Calculated properties

* reaction Rh(cod)(Cp)* → Rh(cod)* + (Cp)* on Rh(111) precovered with 5.1 O per nm², 1.57 nm² cell, cod: 1,5-cyclooctadiene: optB88-vdW//rev-vdW-DF2 (remark: the same calculation in rev-vdW-DF2 missed its lab check on clean surfaces' barriers; the clean surface's value is doubtful; the saddle is mainly another motion than the bond's breaking) difference in gas-referenced transition-state energy between the covered and clean surfaces (covered − clean) 0.06 eV
* *SiH4 → *SiH3 + *H on Mo(110) predosed with fluorine to 7.1 atoms nm⁻², 1.12 nm² cell: rev-vdW-DF2 (remark: this method missed its lab check on clean surfaces' barriers; the layer rearranges into a higher form than its reference, and a lower one may exist; the clean surface's value is doubtful) difference in gas-referenced transition-state energy between the covered and clean surfaces (covered − clean) 0.66 eV
* RuCl2(CO)2* dissociation into RuCl2(CO)* and CO* on I-precovered Ru(0001) (4.9 I/nm²), 1.02 nm² cell: optB88-vdW//rev-vdW-DF2 (remark: the same calculation in rev-vdW-DF2 missed its lab check on clean surfaces' barriers; the barrier may be too low, as DFT didn't follow the whole path; it binds differently on the clean surface) difference in gas-referenced transition-state energy between the covered and clean surfaces (covered − clean) 2.34 eV